Calculations on Zr2TaC2N [P3m1] with MS-PBEl yield a DOS near EF (about ±0.2 eV) of 0.281 states/eV per atom.

With r²SCAN+SOC, we obtain for a neutral Zn-on-Ti antisite (ZnTi) (site 1 of 2) in Ti4Pd5Zn [P4/mmm] (supercell size: 40 atoms) a DOS near EF (about ±0.4 eV) of 0.931 states/eV per atom.

Calculations on IrRuCo2Ni4Al8 [Fmm2] with PBEsol yield a cell volume per atom of 12.1 Å3/atom.

With r2SCAN, we obtain for the neutral Pt vacancy (VPt) (site 4 of 5) in Pt5Cu3 [P1] (24-atom supercell, Cu-rich conditions) an E_form of 1.13 eV.

Calculations on LaCdInGaAl4 [P4mm] with PET-OMAD-S (machine-learned potential) yield a cell volume per atom of 21.6 Å3/atom.

With r²SCAN+SOC, we obtain for a substitutional Sb impurity at the Pb site (SbPb) (9-fold site) in Th5Pb4 [P6_3/mcm] (site fraction 1/16) a DOS near EF (about ±0.4 eV) of 0.738 states/eV per atom.

With PET-OMat-S (machine-learned potential), we obtain for a neutral Al-on-Hf antisite (site 1 of 2) in Hf4AlC2Te [P-6m2] (32-atom cell, from the pure elements) an E_form of 2.29 eV.

Calculations on the (110) surface plane of pyrite-type lead dioxide (5.7-Å-thick slab) with r2SCAN yield a calculated bandgap energy of 0.40 eV. In experiments on bulk PbO2 (β, P42/mnm), the optical gap is 1.7 eV.

With PBEsol, we obtain for a (101) thin film of molybdenum disilicide (approx. thickness 12 Å, Al instead of the outermost Si) a workfunction of 4.41 eV.

Calculations on the (010) surface plane of CN [Pnnm] (7.9-Å-thick slab) with LDA (remark: doubtful) yield a workfunction of 4.58 eV.

With rev-vdW-DF2, we obtain for Hf3Ti4N7 [R3m] (remark: doubtful: it includes the strain energy of another functional's geometry) a formation energy of -1.93 eV atom⁻¹.

With LC-ωPBE, we obtain for a substitutional Fe impurity at the Ir site (FeIr) in Mg2IrInO6 [R3] (site fraction 1/4) (remark: not the ground state) a calculated largest energy gap near the Fermi level of 6.732 eV, a calculated energy gap between occupied and unoccupied states of 6.732 eV, a total magnetization of the cell of 9 Bohr magnetons and a largest on-site spin moment of 2.704 Bohr magnetons.

Calculations on CoPt2Al [P4/mmm] with PBEsol+DMFT yield a maximum dynamically screened moment of a d shell in the paramagnetic state of 1.677 Bohr magnetons and an instantaneous d-shell moment (maximum over sites) of 1.895 Bohr magnetons.

With BEEF-vdW, we obtain for the (010) surface plane of ordered InP0.5Sb0.5 [P2_1/m] (8.3-Å-thick slab) (remark: doubtful: it includes the strain energy of another functional's geometry) a surface energy σ of 0.42 J/m^2.

Calculations on the (100) surface of BaCaPb [P4/nmm] (10.5 Å film) with r²SCAN+rVV10 yield an electron affinity of 2.48 eV.

With HSE06, we obtain for KLiHgF6 [P312] a calculated bandgap energy of 0.00 eV.